Simulation summary

crystal  space group  system  theory  remark  result
isolated neutral Ni–Pt diatomic system  -  classical trajectories on the repulsive branch of the lowest potential curve found, at the stated c.m. energy  scalar-relativistic MP2  not checked against measurements; less sure, as one determinant describes the pair poorly; far from CCSD(T), as second order isn't enough  σ$_m$ at 100 eV 4.20 Å²
WSi$_2$  I4/mmm  interstitial Sn diffusion  optB86b-vdW on r²SCAN geometries  not checked against measurements; may not be converged with the cell's size; a lower, disordered structure isn't counted  highest saddle-point energy along the Sn diffusion path relative to bulk Sn 10.49 eV
N solute atom at the [1$\bar{1}$0]-axis Σ11 symmetric tilt CSL boundary on the (332) plane of fcc Cu  -  one impurity atom per 1.20 nm²  DFT-PBEsol  the same calculation in r2SCAN missed its lab check  lowest segregation energy, referenced to an interstitial site in bulk Cu (negative values favour segregation) -0.75 eV
reaction [Al(N(CH3)2)3]2(g) + 1/2 [RhCl3]2(g) → RhAl(s) + AlCl3(g) + 6 CH3NCH2(g) + 3 H2(g)  -  -  rev-vdW-DF2  this method missed its lab check, putting depositions too far uphill  reaction energy (electronic) 3.75 eV; ΔG at 200 °C with each gas at 1 bar -3.63 eV; ΔG at 300 °C with each gas at 1 bar -4.93 eV; ΔG at 400 °C with each gas at 1 bar -6.23 eV
few-layer WS$_2$ (N = 4, stacking order AbA BcB CbC BaB)  -  stacking notation starts at the bottom, capitals mark anions  DFT (LDA)  not checked against measurements  absolute VBM position (referenced to the vacuum above) -5.385 eV; energy of the conduction band bottom with the top-side vacuum level set to zero -4.391 eV
gaseous Sb(OH)2  -  name: dihydroxoantimony  ωB97M-V//ωB97X-D3(BJ)  not checked against measurements  vertical ionization energy 7.91 eV; IP_ad 7.41 eV; vertical electron affinity 0.79 eV; adiabatic electron affinity 1.05 eV; vertical photodetachment energy of the anion 1.25 eV
bare Ru(0001) versus methylated amorphous SiO$_2$ (SiOCH model) with 2.8 Si-CH$_3$ per nm² and 1.4 OH per nm²  -  initial uptake of tricarbonyl(trimethylenemethane)ruthenium after the inhibitor benzaldehyde (100 Pa; a layer with a one-molecule gap in each cell wherever it stays), precursor partial pressure 10 Pa  transition-state theory on r²SCAN+rVV10 (no better than guessing on published processes)  this method missed its lab check on sticking probabilities; first steps on ideal surfaces, not a film's selectivity; one patch of a glass that a learned potential made; the slab may have a lower form; this approach missed its lab check on selectivity; uptake on Ru(0001) may be too high; uptake on SiOCH is rough  log10 of the ratio of the uptake rate on Ru(0001) to that on SiOCH at 150 °C 10.1
bare TiN(100)  -  (benzene)(1,3-cyclohexadiene)ruthenium adsorbed on a full inhibitor layer of butanethiol (bound by BuSH → C4H9S* + ½ H2; 5.6 per nm²), 1.78 nm² cell, gas at 10 Pa  transition-state theory on rev-vdW-DF2//r²SCAN+rVV10  not checked against measurements; its electronic state is in doubt; the reference layer relaxed to a lower form; with estimated vibrations  log10 of the equilibrium fractional coverage by the intact molecule at 250 °C, ignoring reactions -10.9
α-cristobalite SiO$_2$(101) with 4.9 Q³ silanols/nm²  -  surface O atom (bonded to H and Si, and to Hf of the adsorbate; level with the adsorbate-free surface's top heavy atom) beside the adsorbed product of the step O-Hf(NEt2)3* + H2O → O-Hf(NEt2)2(OH)* + HNEt2 (earlier: Hf(NEt2)4 binds at O-H and loses NEt2 as HNEt2), areal coverage of 0.61 per square nanometer  HSE06 ΔSCF on r²SCAN+rVV10 geometries  its lab check passed, but had no case like this; the product may have lower forms  O 1s BE (vs. E$_{vac}$ of the adsorbate-free surface, one-point calibration to experiment) 538.84 eV; O 1s relative binding energy (substrate line set to zero) 0.88 eV
the reaction acac* → CH3C(O)CC(CH3)O* + H* on Ir(111)  -  acac: acetylacetonate  r²SCAN+rVV10//rev-vdW-DF2  the same calculation in rev-vdW-DF2 missed its lab check  E$_a$ from the adsorbed reactant 0.52 eV
layered hexagonal (held flat) GaN with Lu on 16.7% of the cation sites  -  clamped to the wurtzite phase's (0001) plane at +3% biaxial strain, one quasi-random Ga40Lu8N48 cell  DFT (LDA)  not checked against measurements  energy difference from the wurtzite film, E − E$_{film}$(wurtzite) 307.3 meV per formula unit
a free-standing (100) film of 6 cation layers cut from antipolar orthorhombic (Pbca) HfO2  -  indexed on a 10.0 × 5.2 × 5.0 Å cell, with 1 H2O taken up on each face per 26 Å² cell  r²SCAN+rVV10  not checked against measurements  ⟨d$_{bond}$⟩ in cation layer 1 from the surface (both faces averaged) 2.096 angstrom; ⟨d$_{bond}$⟩ in cation layer 2 from the surface (both faces averaged) 2.131 angstrom; ⟨d$_{bond}$⟩ in cation layer 3 from the surface (both faces averaged) 2.134 angstrom
alpha-Al$_2$O$_3$  -  $\mathrm{Se_{O}}$, net spin 1 μB at charge +3 and 0 μB at charge +2, in a metastable form at charge +3 and +2  DD-r²SCAN  one charge is never the lowest (negative U); one vibration describes it poorly; such barriers missed their lab check, and real ones can be far lower  nonradiative electron capture barrier in the Marcus approximation, charge state +3 before capture 1.97 eV
InAs  F$\bar{4}$3m  Fe on In's site at the coherent twin boundary on (111), rotation-type twin, total supercell charge 0  DFT-r2SCAN  -  QTAIM charge of Fe in the site adjacent to the fault plane 0.87 e; d$_{NN}$(Fe), site closest to fault plane 2.465 angstrom; iron Bader net charge away from the fault (bulk-like site) 0.87 e; distance between Fe and its closest neighboring atom, far from the fault 2.462 angstrom; relaxation volume far from the fault -14.3 Å³
(2×1)-reconstructed Si(100) surface with each dimer atom capped by a single H  -  band of the umbrella of CH3 bonded to N (one mode per cell) at the reacting site after the step Si-H* + Hf(NEtMe)4 → Si-NEtMe* + HfH(NEtMe)3, slab model with a cell area of 1.2 nm²  DFT-PBEsol  the product may have lower forms  harmonic normal-mode frequency 1376 cm-1
monoclinic Hf$_{0.5}$Zr$_{0.5}$O$_2$, space group P21/c, doped with aluminum (6.25% of cation sites) and containing 1.56% compensating oxygen vacancies  -  coherent with the (001) plane of the polar phase at -1% biaxial strain, in its own most stable orientation, one SQS supercell (Hf$_{15}$Zr$_{15}$Al$_2$O$_{63}$)  HSE06 on r²SCAN+rVV10 geometries  not checked against measurements  energy above the polar Pca2_1 film -46.2 meV per formula unit